V_O near the a-HfO2/a-InGa3Zn2O8 interface, 5.5 Å into the amorphous HfO2 from interface 2, at a site bonded to 4 Hf / r2SCAN (remark: one site in one model; shallow levels aren't counted; a nearby site is lower; a lower state of another sort isn't counted; a lower structure may be missing) / stable charge across the gap of amorphous InGa3Zn2O8: 2 e